Within r2SCAN, the ordered Ga₁.₇₅Al₀.₂₅O₃(010) surface [P1̄] (terminated by O over Ga, O, Ga, 2 O, Ga, O, Ga, O, O and Al, from the bulk band edges) is found to have an ionization energy of 7.84 eV.

Within r2SCAN, the (100) surface of Al2IrO6 [P42/mnm] (ending in 3 O over Al2Ir) is found to have a surface formation energy of 1.72 J/m^2.

the O₇RuSr₃Ti(101) surface [I4mm] (terminated by half a plane of O over RuO, O and Sr) was studied in r2SCAN, where its work function φ equals 4.03 eV.

Sr on Ag's site in CsAgO [I4/mmm] was studied in r2SCAN+rVV10 with HSE06 band edges, where its ZPL position for hole capture by a center of charge 0 equals 2.21 eV, its relaxation energy E_rel (hole capture, initial charge 0) equals 0.29 eV, its average phonon energy ⟨ħω⟩ for hole trapping at a defect of charge 0 equals 27 meV, its classical nonradiative hole-trapping barrier (defect charge 0 before capture) equals 3.14 eV, its photoluminescence peak energy for radiative recombination of a valence-band hole with the defect in charge state 0 equals 1.92 eV and its full width at half maximum of the emission band at 300 K for hole capture at charge 0 equals 0.30 eV.

Within r2SCAN with HSE06 band edges, interstitial Lu in scheelite-type lutetium orthovanadate is found to have an ε(3+/2+) − Ev of 2.57 eV, an Ec − ε(3+/2+) of 1.60 eV, an ε(+/0) − Ev of 3.29 eV and a donor ionization energy (+/0) of 0.88 eV.

Si on the Al site in AlCu₂InSe₄ [I4̄2m] (at the chemical potential limit most favorable to the defect) was studied in r2SCAN with HSE06 band edges, where its formation energy with the Fermi level at midgap equals 0.37 eV.

the Na₂O₄Os(213̄0) surface [P6̄2m] (terminated by O over Na (out of NaOs), O, O (out of NaO₂), NaOs and O, from the bulk band edges) was studied in r2SCAN, where its conduction band minimum below the vacuum level equals 4.07 eV.

Within r2SCAN, the Pd₂Si₂Tm(101) surface [I4/mmm] (terminated by Pd over Si and, on the other side, terminated by Tm over Pd) is found to have a γ_avg of 1.66 J/m^2 and an azimuthally averaged mean surface stress (tensile > 0) of 0.7 N/m.

the BaO₃Sn₂(010) surface [C2/c] (terminated by 2 Sn over 2 O, from the bulk band edges) was studied in HSE06, where its conduction band minimum below the vacuum level equals 2.18 eV.

F on Te's site in MgCd4Te5 [I-4m2] (site 4f at 0 0.5 0.05, in the growth that favours it most) was studied in r2SCAN+rVV10 with HSE06 band edges, where its formation energy with the Fermi level at midgap equals 1.56 eV.

Cu₄La₃O₂P₄ [I4/mmm] was studied in r2SCAN, where its E_f equals -1.57 eV/atom.

Within r2SCAN, the Co₂MgSi(100) surface [P4/mmm] (terminated by half a plane of Co over MgSi) is found to have a surface formation energy of 2.28 J/m^2.